[DFT-HSE06] Cu2ZnSiTe4 (space group I-4): calculated band gap = 1.26 eV; vs observed: Cu2ZnSiTe4 (stannite, I-42m): band gap = 1.47 eV (300 K, direct)
[DFT-PBEsol] orthorhombic Ge1 Ni1 Y1 (space group Pnma): energy of formation = -0.86 eV/atom
[DFT-r2SCAN] rhombohedral N2 Sc1 Zr2 (space group R-3m): calculated band gap = 0.00 eV
[DFT-r2SCAN] monoclinic Ag2 Ni1 O2 (space group C2/m): density = 8.53 g/cm³, energy above competing phases = 34 meV/atom, cohesive energy = 3.82 eV/atom, states at Fermi level = 0.32 per eV per atom
[r2SCAN+rVV10] YAgTe2 (space group P-421m): density = 6.39 g/cm³, energy above competing phases = 2 meV/atom, cohesive energy = 4.20 eV/atom; vs observed: density = 6.45 g/cm³ (tetragonal, AgGdTe2 type, X-ray)
[DFT-r2SCAN] monoclinic Fe1 Mn1 O4 Y1 (space group P21/c): density = 4.97 g/cm³, energy above competing phases = 22 meV/atom, cohesive energy = 5.89 eV/atom
[DFT-r2SCAN] K2Zn2HfSeS4 (space group C2/c): net moment = 0.00 μB/atom
[DFT-r2SCAN] monoclinic Mn2 Si1 (space group C2/m): energy of formation = -0.31 eV/atom
[DFT-HSE06] Te2O5 (space group P21): calculated least direct gap = 3.42 eV, calculated band gap with spin-orbit coupling = 3.21 eV
[r2SCAN+rVV10] monoclinic As3 Ga3 Hg1 Mg1 Se2 (space group Cm): net moment = 0.00 μB/atom
[r2SCAN+rVV10] CsY3Zr5N9 (space group P3m1), (0001) surface: surface energy = 0.32 J/m2
[DFT-r2SCAN] (11-20)-oriented trigonal Al2 Au3 Ga2 Pd3 Zn2 surface (space group P-3m1): surface energy = 0.91 J/m2
[DFT-r2SCAN] orthorhombic Fe1 Ir5 Mn2 (space group Amm2): volume = 13.7 Å³/atom
[r2SCAN+U] BaW2O6 (space group C2/m), (111) surface: ionization energy = 4.98 eV
[DFT-r2SCAN] YHf5Zr10O29F (space group P1): bulk modulus = 155 GPa
[r2SCAN+D4] claudetite (As2O3) (space group P21/c): shear modulus = 14 GPa, Young's modulus = 35 GPa; vs observed: As2O3 (amorphous): shear modulus = 4.5 GPa, Young's modulus = 11.9 GPa
[DFT-r2SCAN] CaTaN2 (space group R-3m): density = 8.61 g/cm³, energy above competing phases = 16 meV/atom, cohesive energy = 6.34 eV/atom, states at Fermi level = 0.31 per eV per atom
[r2SCAN+rVV10] trigonal Ga3 Hf6 N4 Na2 (space group P3m1) (remark: the magnetic order is undecided): net moment = 0.06 μB/atom
[DFT-r2SCAN] orthorhombic Hf4 N4 Sn3 Zr2 (space group Pmm2): density = 10.50 g/cm³, energy above competing phases = 121 meV/atom, cohesive energy = 6.31 eV/atom, states at Fermi level = 0.34 per eV per atom
[DFT-r2SCAN] trigonal Al4 C4 Hf1 (space group P-3m1): energy of formation = -0.41 eV/atom
[DFT-r2SCAN] SrSn3O7 (space group P-1): volume = 13.2 Å³/atom
[DFT-PBEsol] MnSi2 (space group I4/mmm): density = 5.35 g/cm³, energy above competing phases = 72 meV/atom, states at Fermi level = 0.20 per eV per atom; vs observed: MnSi2 (tetragonal): density = 5.24 g/cm³
[r2SCAN+rVV10] hexagonal Ir1 Li1 (space group P63/mmc): shear modulus = 68 GPa, Young's modulus = 178 GPa
[r2SCAN+rVV10] trigonal Cu2 Hg1 I2 Te1 (space group P31): net moment = 0.00 μB/atom